First-principles data

r²SCAN predicts that a Zn atom (bonded to 5 O; to 4 O without the defect; 2.22 Å from the defect) at interstitial H (charge +1; as a hydroxyl; nearest metals Zn at 2.2 Å, Zn at 2.4 Å, In at 2.5 Å, Ga at 2.7 Å and Ga at 2.8 Å) in amorphous InGaZnO4 (remark: not checked against measurements; a learned potential made the glass; without the cell's charged background, about 0.2 eV higher per unit of positive charge; with the core hole its sign may differ) has a Zn 1s binding energy shift in the initial-state approximation, relative to the Zn mean in the pristine film of 0.55 eV and an initial-state Zn 1s core-level binding energy shift relative to the same atom in the defect-free structure of 0.10 eV.

r²SCAN gives a Zn atom (bonded to 4 O; to 5 O without the defect; 2.74 Å from the defect) at interstitial H (charge -1; as H on metal; nearest metals Zn at 1.7 Å, Zn at 1.8 Å, In at 2.7 Å, Zn at 2.7 Å and Zn at 2.9 Å) in In-Zn-O in the amorphous phase (In:Zn at. ratio 1:3) (remark: not checked against measurements; a learned potential made the glass; usually not the lowest form at this charge; without the cell's charged background, about 0.2 eV higher per unit of positive charge; with the core hole its sign may differ) a Zn 1s binding energy shift in the initial-state approximation, relative to the Zn mean in the pristine film of -0.25 eV and an initial-state Zn 1s core-level binding energy shift relative to the same atom in the defect-free structure of 0.43 eV.

r²SCAN predicts that a Zn atom (bonded to 4 O; 3.42 Å from the defect) at an O vacancy (charge 0; the missing O was bonded to 3 In; nearest metals In at 1.4 Å, In at 2.1 Å, In at 2.4 Å, In at 3.3 Å and In at 3.3 Å) in In-Zn-O in the amorphous phase (In:Zn at. ratio 2:1) (remark: not checked against measurements; a learned potential made the glass; with the core hole its sign may differ) has a Zn 1s binding energy shift in the initial-state approximation, relative to the Zn mean in the pristine film of -0.15 eV and an initial-state Zn 1s core-level binding energy shift relative to the same atom in the defect-free structure of -0.01 eV.

r²SCAN predicts that a Zn atom (bonded to 4 O; 3.10 Å from the defect) at interstitial H (charge -1; as H on metal; nearest metals In at 1.8 Å, Zn at 2.0 Å, In at 2.8 Å, In at 2.9 Å and Ga at 2.9 Å) in amorphous 2:1:1 indium-gallium-zinc oxide (remark: not checked against measurements; a learned potential made the glass; usually not the lowest form at this charge; without the cell's charged background, about 0.2 eV higher per unit of positive charge; with the core hole its sign may differ) has a Zn 1s binding energy shift in the initial-state approximation, relative to the Zn mean in the pristine film of -0.40 eV and an initial-state Zn 1s core-level binding energy shift relative to the same atom in the defect-free structure of -0.02 eV.

r²SCAN predicts that a Zn atom (bonded to 4 O; 2.85 Å from the defect) at an O vacancy (charge 0; the missing O was bonded to 1 In and 2 Zn; nearest metals In at 1.8 Å, Zn at 1.8 Å, Zn at 2.2 Å, Zn at 2.8 Å and In at 3.4 Å) in amorphous 1:1:2 indium-gallium-zinc oxide (remark: not checked against measurements; a learned potential made the glass; with the core hole its sign may differ) has a Zn 1s binding energy shift in the initial-state approximation, relative to the Zn mean in the pristine film of 0.05 eV and an initial-state Zn 1s core-level binding energy shift relative to the same atom in the defect-free structure of 0.18 eV.

r²SCAN gives a Zn atom (with a share of the trapped electrons; neighbours O at 1.89, 1.92 and 2.05 Å; nearest metal Zn at 2.77 Å; 2.34 Å from the defect) at interstitial H (charge -1; as a hydroxyl; nearest metals Zn at 2.3 Å, Zn at 2.3 Å, In at 2.5 Å, Zn at 2.6 Å and Zn at 2.6 Å) in In-Zn-O in the amorphous phase (In:Zn at. ratio 1:5) (remark: not checked against measurements; a learned potential made the glass; it may ionize in a larger cell; metals trap two of the electrons, and in HSE06 such forms are almost never as stable as charge +1; includes a lasting rearrangement of the glass; without the cell's charged background, about 0.2 eV higher per unit of positive charge; with the core hole its sign may differ) a Zn 1s binding energy shift in the initial-state approximation, relative to the Zn mean in the pristine film of 0.61 eV and an initial-state Zn 1s core-level binding energy shift relative to the same atom in the defect-free structure of 0.88 eV.

r²SCAN gives a Zn atom (bonded to 4 O; 3.32 Å from the defect) at interstitial H (charge -1; as H on metal; nearest metals Zn at 1.7 Å, In at 1.8 Å, Ga at 2.8 Å, In at 3.2 Å and Zn at 3.2 Å) in amorphous 1:3:2 indium-gallium-zinc oxide (remark: not checked against measurements; a learned potential made the glass; the structure isn't a minimum in HSE06; usually not the lowest form at this charge; without the cell's charged background, about 0.2 eV higher per unit of positive charge; with the core hole its sign may differ) a Zn 1s binding energy shift in the initial-state approximation, relative to the Zn mean in the pristine film of 0.26 eV and an initial-state Zn 1s core-level binding energy shift relative to the same atom in the defect-free structure of 0.08 eV.

r²SCAN predicts that a Zn atom (bonded to 4 O; 3.45 Å from the defect) at an O vacancy holding one H (charge +1; as H on metal; the missing O was bonded to 4 Zn; nearest metals Zn at 2.0 Å, Zn at 2.0 Å, Zn at 2.0 Å, Zn at 3.0 Å and Zn at 3.4 Å) in amorphous In-Ga-Zn oxide (In:Ga:Zn = 1:1:4) (remark: not checked against measurements; a learned potential made the glass; without the cell's charged background, about 0.2 eV higher per unit of positive charge; with the core hole its sign may differ) has a Zn 1s binding energy shift in the initial-state approximation, relative to the Zn mean in the pristine film of 0.16 eV and an initial-state Zn 1s core-level binding energy shift relative to the same atom in the defect-free structure of 0.06 eV.